PBEsol+DMFT predicts that rhombohedral NbSnPtS6 (No. 146) has a largest paramagnetic-state d-shell local moment at long times of 0.311 μ_B, a largest unscreened (instantaneous) d-shell local moment of 1.671 μ_B and a quasi-particle mass in units of the bare band mass of 1.177.
PBEsol+DMFT predicts that orthorhombic RhAgCu5Al (No. 25) (+1.12% shear strain between [010] and [001]) has a largest paramagnetic-state d-shell local moment at long times of 0.099 μ_B, a largest unscreened (instantaneous) d-shell local moment of 1.117 μ_B and a quasi-particle mass in units of the bare band mass of 1.087.